Computed values

## alpha-quartz SiO2 [P3221], As on Si's site next to As on Si's site, charge +1, spin 1/2, about C1 symmetry, nucleus: O with 2 As at 1.68 to 2.00 Å, 2.0 Å from the atom with the most spin
HSE06 results
remark: this charge is never the stable one
PAW-sphere p spin population of the atom: 0.211 electrons